[DD-RSH-CAM with spin-orbit coupling] Mg2NbN3 (C2/c): calculated excess of the least direct gap over the band gap by DD-RSH-CAM = 0.74 eV
[DD-RSH-CAM with spin-orbit coupling] rhombohedral YOF (R-3m): calculated excess of the least direct gap over the band gap by DD-RSH-CAM = 0.00 eV
[DD-RSH-CAM with spin-orbit coupling] 2H-NaTaS2: calculated excess of the least direct gap over the band gap by DD-RSH-CAM = 0.87 eV
[DD-RSH-CAM with spin-orbit coupling] Au1 Bi1 O2 (Cmcm): calculated excess of the least direct gap over the band gap by DD-RSH-CAM = 0.62 eV
[DD-RSH-CAM with spin-orbit coupling] Ge1 Pt1 S1 (Pca21): calculated excess of the least direct gap over the band gap by DD-RSH-CAM = 0.53 eV
[DD-RSH-CAM] orthorhombic MgSiN2 (Pna21): calculated excess of the least direct gap over the band gap by DD-RSH-CAM = 0.46 eV
[DD-RSH-CAM with spin-orbit coupling] Ca1 H4 Rb2 (I4/mmm): calculated excess of the least direct gap over the band gap by DD-RSH-CAM = 0.00 eV
[DD-RSH-CAM] pyrochlore Sc2Si2O7: calculated excess of the least direct gap over the band gap by DD-RSH-CAM = 0.11 eV